Simulation summary

| Formula | Symmetry | System | Theory | Remark | Formation energy [eV] |
|---|---|---|---|---|---|
| orthorhombic CoNi<sub>3</sub>Ge<sub>2</sub>Si<sub>2</sub> | Amm2 | neutral vacant Si site (10-fold site), 32-atom cell, from the pure elements | MACE-MPA-0 (machine-learned potential) | - | 1.25 |
| NiPtCoSi3 | R3m | neutral Si monovacancy (next to 1 Co, 3 Ni, 3 Pt and 3 Si), 24-atom cell, from the pure elements | MACE-MPA-0 (machine-learned potential) | - | 2.00 |
| monoclinic Nb<sub>3</sub>WS<sub>8</sub> | Cm | neutral interstitial B atom, 36-atom cell, from the pure elements | r2SCAN+rVV10 | doubtful: it includes the strain energy of another functional's geometry | 0.19 |
| Ba3Pd4Au4 | I-42m | neutral N interstitial, 33-atom cell, from the pure elements | rev-vdW-DF2 | doubtful: it includes the strain energy of another functional's geometry | 1.27 |